* Cd16TcSi15N32 (P1): r²SCAN (remark: the magnetic order is undecided) magnetic moment per atom 0.0 μB/atom
* Sr3InAs3 (Cmce): HSE06 calculated lowest direct bandgap 1.20 eV, calculated band gap including spin-orbit coupling 1.12 eV